{"compound": "Mg6Pt5Au", "space_group": "P2/m", "system": "Ag substituting for Mg (next to 2 Au, 4 Mg and 6 Pt), 1 in 12", "method": "MACE-MPA-0 (machine-learned potential)", "substitution energy E_sub [eV]": 1.39}
{"compound": "Y2Mn3FeSi4", "space_group": "P-4m2, No. 115", "system": "Co on the Fe site (Co_Fe), on 1 of 4 sublattice sites", "method": "N12", "remark": "doubtful: it includes the strain energy of another functional's geometry", "substitution energy E_sub [eV]": -0.40}
{"compound": "bixbyite In2O3", "space_group": "Ia-3", "system": "Ti substituting for In (site 1 of 2), 1 in 16", "method": "PBEsol", "substitution energy E_sub [eV]": -3.40}
{"compound": "YFe4As2", "space_group": "P42/mnm, No. 136", "system": "P on the As site (P_As), on 1 of 8 sublattice sites", "method": "PBEsol", "remark": "doubtful", "substitution energy E_sub [eV]": -1.14}
{"compound": "BaSrPt", "space_group": "F-43m", "system": "Al substituting for Pt, 1 in 8", "method": "mBEEF", "remark": "doubtful: it includes the strain energy of another functional's geometry", "substitution energy E_sub [eV]": 2.25}
{"compound": "wurtzite-stannite copper zinc silicon selenide", "system": "B on the Si site (B_Si), on 1 of 4 sublattice sites", "method": "LDA", "remark": "doubtful: it includes the strain energy of another functional's geometry", "substitution energy E_sub [eV]": 0.98}
{"compound": "VMoAs4", "space_group": "Cm", "system": "P substituting for As (next to 3 As, 2 Mo and 1 V), 1 in 24", "method": "PBEsol", "substitution energy E_sub [eV]": -0.41}
{"compound": "chalcopyrite copper indium ditelluride", "system": "Zn on the Cu site (Zn_Cu), on 1 of 8 sublattice sites", "method": "HSE06", "substitution energy E_sub [eV]": 0.65}